Simulation summary

compound & space group & system & method & remark & result \\
\hline
TiWN & P3m1, trigonal & (11$\bar{2}$0) face, film thickness 7.5 Å & DFT-PBEsol & - & density of states within about 0.2 eV of the Fermi energy 0.685 states/eV per atom \\
NaY2ScS4 & C2/m & - & PET-OMat-S (machine-learned potential) & - & volume per atom 20.5 Å³/atom \\
TaSiC2 & P63mc & As substituting for C (next to 3 Si and 1 Ta), 1 in 16 & DFT-PBEsol & - & density of states within about 0.4 eV of the Fermi energy 0.344 states/eV per atom \\
HfTiSi2 & Pmn21 & (100) surface, 5.5 Å film & DFT-PBEsol & - & work function 4.01 eV \\
TaNb$_3$O$_{10}$ & Pm, monoclinic & - & MACE-MPA-0 (machine-learned potential) & - & ΔE$_{mix}$ vs. Pbam Ta$_2$O$_5$ and Pbam Nb$_2$O$_5$ 0.290 meV/atom \\
NbMoS$_3$Se & P3m1, trigonal & substitutional chlorine on the selenium site, on 1 of 4 sublattice sites & PBE+D3(BJ) & - & cell parameter a 3.239 Å; length of lattice vector c 12.18 Å; average distance from the dopant site to its 3 nearest neighbors 2.525 Å; atomic volume change ΔΩ/Ω$_0$ -0.475 % \\
Zr$_2$TiSi$_3$O$_{12}$ & P2, monoclinic & - & DFT-PBEsol & doubtful: it includes the strain energy of another functional's geometry & ΔE$_{mix}$ vs. P2 TiSiO$_4$ and P2 ZrSiO$_4$ -16.52 meV/atom \\
InGaSb2 & Pmn21 & (100) surface, 8.9 Å film & DFT-HSE06 & - & ionisation energy 4.96 eV \\
rock-salt HfC & - & (110) face, film thickness 4.9 Å & DFT (LDA) & - & mean nearest-neighbor separation 2.232 Å; height difference between the highest and lowest nuclei in the film 3.122 Å; shortest interatomic distance d$_{min}$ 2.215 Å \\
Sr$_2$ZrTiO$_6$ & Fm$\bar{3}$m, cubic & - & DFT-PBE & - & highest zone-center phonon frequency of the computed cell 814.4 cm-1 \\
rutile HfO2 & P42/mnm & (001) surface, 6.4 Å film & DFT-PBE & doubtful: it includes the strain energy of another functional's geometry & surface energy σ 1.55 J/m^2 \\
PdPtCd$_4$Zn$_2$ & Pmm2, orthorhombic & - & DFT-PBE & - & cell parameter a 3.067 Å; lattice constant b 4.612 Å; length of lattice vector c 10.12 Å \\